* defect chalcopyrite ZnGa2Se4 (space group I-4): DFT-r2SCAN electron mass (in the ab plane) 0.17 m_e, electron mass (along c) 0.21 m_e
* NiVO4 (space group Cm): r2SCAN+U electron mass (at 4° from c) 1.1 m_e, electron mass (along b) 5.9 m_e, electron mass (at 4° from the normal to the bc plane) 8.8 m_e
* AlCdGaTe4 (space group I-4): r2SCAN+rVV10 electron mass (in the ab plane) 0.40 m_e, electron mass (along c) 0.26 m_e
* BaCuLaS3 (space group Pnma): DFT-r2SCAN electron mass (along b) 0.45 m_e, electron mass (along a) 0.74 m_e, electron mass (along c) 1.1 m_e